{"formula": "Mg2Pt4AlSi3", "sg": "P-4m2", "case": "neutral Pt vacancy (site 1 of 3), 40-atom cell, from the pure elements", "xc": "hybrid DFT (HSE06)", "remark": "doubtful: it includes the strain energy of another functional's geometry", "E_form [eV]": 2.14}
{"formula": "BaMgCu", "sg": "P-62m, No. 189", "xc": "PET-OMAD-S (machine-learned potential)", "volume [Å3/atom]": 27.2}
{"formula": "MoSiC2", "sg": "R3m", "xc": "PET-MAD-S 1.6 (machine-learned potential)", "bulk modulus B0 [GPa]": 211}
{"formula": "Ta4SnC2As", "sg": "P-6m2, No. 187", "xc": "PET-MAD-S 1.6 (machine-learned potential)", "formation energy [eV/atom]": -0.58}
{"formula": "CrSbS3", "sg": "Pnma, No. 62", "case": "P atom occupying a S lattice site (P_S) (next to 2 Cr and 1 Sb), substituted fraction x = 1/24", "xc": "GAM", "net spin magnetic moment per cell [μB]": 23, "max. atomic spin moment ms [μB]": 3.206}
{"formula": "Sr4Bi2O", "sg": "I4mm, No. 107", "xc": "MACE-MPA-0 (machine-learned potential)", "remark": "doubtful", "volume [Å3/atom]": 32.0}
{"formula": "TaCrGaC", "sg": "P-6m2, No. 187", "xc": "HSE12", "N(E) within ~0.4 eV of EF [states/eV per atom]": 0.249, "spin polarization P close to the Fermi level [%]": 42.72, "max. atomic spin moment ms [μB]": 2.504}
{"formula": "Ba2TiO4", "sg": "P2_1/c, No. 14", "xc": "DFT (PBEsol)", "cell parameter a [Å]": 6.102, "b [Å]": 7.614, "c [Å]": 11.74, "interaxial angle β in the conventional cell [degrees]": 117.3}